Within r2SCAN+rVV10, Sr4SnSbO (Cmcm) is found to have a closest Sr–O contact distance of 2.50 Å, a closest Sr–Sb contact distance of 3.34 Å and a closest Sr–Sn contact distance of 3.39 Å.
Within r2SCAN+U, AgPbPuCl6 (P42nm) is found to have a closest Pu–Cl contact distance of 2.73 Å, a closest Ag–Cl contact distance of 2.76 Å and a closest Pb–Cl contact distance of 2.87 Å.
ScNiZn4 (Pmma) was studied in r2SCAN, where its closest Ni–Zn contact distance equals 2.30 Å, its closest Sc–Ni contact distance equals 2.47 Å and its smallest zinc–zinc separation d_min equals 2.56 Å.
Y2Rh2Ge (C2/c) was studied in r2SCAN, where its closest Rh–Ge contact distance equals 2.54 Å and its closest Y–Rh contact distance equals 2.84 Å.
Within r2SCAN, MgInRhO4 (P4122) is found to have a closest In–O contact distance of 2.05 Å, a closest Rh–O contact distance of 2.05 Å and a closest Mg–O contact distance of 2.07 Å.
Gd2AsCl2 (P-3m1) was studied in r2SCAN+rVV10, where its closest Gd–Cl contact distance equals 2.83 Å and its closest Gd–As contact distance equals 2.84 Å.
Within r2SCAN+rVV10, C6H12Cl4N2O2Sn (P-1) is found to have a closest Sn–Cl contact distance of 2.40 Å.
Within r2SCAN, Tl3Cr2HfS6 (C2/m) is found to have a closest Cr–S contact distance of 2.44 Å, a closest Hf–S contact distance of 2.54 Å and a closest Tl–S contact distance of 3.27 Å.